## compressively strained SiO₂/Si(001) (1.5% biaxial), Si dangling bond (backed by two Si and one O) (charge +1; 1.0 Å into the Si from the interface; nearest its centre are Si at 0.0 Å, O at 1.6 Å and Si at 2.3 Å) in a stack
PBEsol on HSE06 geometries results
remark: atoms' shifts narrowly missed their lab check; one small model of the interface
defect-induced initial-state Si 2p core-level shift for one atom 3.4 Å from the defect center: 0.44 eV
defect-induced initial-state Si 2p core-level shift for one atom 3.6 Å from the defect center: 0.52 eV
defect-induced initial-state Si 2p binding-energy shift averaged over 3 atoms 3.8 Å from the defect center (lower-valued of 2 site types at that distance): 0.34 eV
defect-induced ΔE_B(Si 2p) (initial state, one atom 3.8 Å from the defect center, higher of 2 distinct values there): 0.43 eV
defect-induced O 1s XPS binding energy shift in the initial-state approximation for the one atom of the lower-valued of 2 types located 3.8 Å from the center of the defect: 0.33 eV
defect-induced ΔE_B(O 1s) (initial state, one atom 3.8 Å from the defect center, higher of 2 distinct values there): 0.51 eV